Crystal & Space group & System & Functional & E_f [eV] \\
\hline
Ga3In3PAs5 & Pm, no. 6 & V_As^0 center (site 2 of 5), vs. pure elements, 24 atoms/cell & DFT (PBEsol) & 2.8 \\